First-principles data

According to HSE06+D3(BJ), C5H4N2O3S2 (P-1) (at p = 0.5 GPa) has a computed direct band gap of 3.291 eV.